Calculated properties

WV3Se4Te4 [P3m1, trigonal] by DFT-LDA (remark: doubtful: it includes the strain energy of another functional's geometry) -> E_f -0.4 eV/atom